r2SCAN meta-GGA run on magnesium zinc oxide (MgZn5O6) in C2/m, #12 finished: modulus of rigidity (G) = 81 GPa, Young's modulus (Y) = 212 GPa
r2SCAN meta-GGA run on C1 Hf1 Mg2 N4 Ti2 in R-3m, #166 finished: modulus of rigidity (G) = 163 GPa, Young's modulus (Y) = 390 GPa
r2SCAN meta-GGA run on Al4 Cu1 Na2 Pt1 Si2 in I4/mmm, #139 finished: modulus of rigidity (G) = 40.4 GPa, Young's modulus (Y) = 99.4 GPa
r2SCAN meta-GGA run on As1 H6 Si3 in P-3, #147 finished: modulus of rigidity (G) = 1 GPa, Young's modulus (Y) = 4 GPa
r2SCAN meta-GGA run on lutetium nickel germanide (LuNiGe) in Pnma, #62 finished: modulus of rigidity (G) = 69 GPa, Young's modulus (Y) = 176 GPa
r2SCAN meta-GGA run on Ta4Ga2C3 in P63/mmc finished: modulus of rigidity (G) = 133 GPa, Young's modulus (Y) = 331 GPa
r2SCAN meta-GGA run on lithium barium magnesium telluride (Li2BaMgTe3) in C2/m, #12 finished: modulus of rigidity (G) = 15 GPa, Young's modulus (Y) = 38 GPa
r²SCAN+rVV10 run on Mo1 O7 Te2 in P21/c, #14 finished: modulus of rigidity (G) = 26 GPa, Young's modulus (Y) = 64 GPa
r2SCAN meta-GGA run on Al3 As3 Be2 Te2 in R3m, #160 finished: modulus of rigidity (G) = 43 GPa, Young's modulus (Y) = 107 GPa
r2SCAN meta-GGA run on NiAs-type titanium monoantimonide finished: modulus of rigidity (G) = 47 GPa, Young's modulus (Y) = 120 GPa
r2SCAN meta-GGA run on LaPrNi8Ru2 intermetallic in Pmmm, #47 finished: modulus of rigidity (G) = 59 GPa, Young's modulus (Y) = 156 GPa
r²SCAN+rVV10 run on Al1 K1 Se3 Si1 Te1 in P1, #1 finished: modulus of rigidity (G) = 12 GPa, Young's modulus (Y) = 29 GPa
r²SCAN+rVV10 run on potassium nickel indium antimonide (K2Ni9In7Sb4) in R-3m, #166 finished: modulus of rigidity (G) = 22 GPa, Young's modulus (Y) = 58 GPa
r2SCAN meta-GGA run on barium lanthanum platinum silicide (BaLaPtSi3) in Cmme, #67 finished: modulus of rigidity (G) = 52 GPa, Young's modulus (Y) = 129 GPa
r2SCAN meta-GGA run on F1 In1 O4 W1 in C2/c, #15 finished: modulus of rigidity (G) = 24 GPa, Young's modulus (Y) = 57 GPa
r2SCAN meta-GGA run on Ni2PdTe2 in P21/m finished: modulus of rigidity (G) = 23 GPa, Young's modulus (Y) = 62 GPa
r²SCAN+rVV10 run on F1 Ge1 Li1 O2 in C2/m, #12 finished: modulus of rigidity (G) = 42 GPa, Young's modulus (Y) = 112 GPa
r2SCAN meta-GGA run on radium hydride (RaH2) in Fm-3m, #225 finished: modulus of rigidity (G) = 16 GPa, Young's modulus (Y) = 40 GPa
r²SCAN+rVV10 run on Ra3SnSi3Se in Cm finished: modulus of rigidity (G) = 21 GPa, Young's modulus (Y) = 52 GPa
r²SCAN+rVV10 run on Nd1 P2 S7 Tl1 in P21/c, #14 finished: modulus of rigidity (G) = 14 GPa, Young's modulus (Y) = 36 GPa
r2SCAN meta-GGA run on Co5Ni4 intermetallic in I4/mmm, #139 finished: modulus of rigidity (G) = 100 GPa, Young's modulus (Y) = 261 GPa
r2SCAN meta-GGA run on Fe5Rh4Al in Amm2 finished: modulus of rigidity (G) = 109 GPa, Young's modulus (Y) = 278 GPa
r²SCAN+U+rVV10 run on hexagonal zinc metatitanate finished: modulus of rigidity (G) = 65 GPa, Young's modulus (Y) = 177 GPa
r²SCAN+rVV10 run on As2 Ba6 Cd2 S5 in R-3m, #166 finished: modulus of rigidity (G) = 28 GPa, Young's modulus (Y) = 70 GPa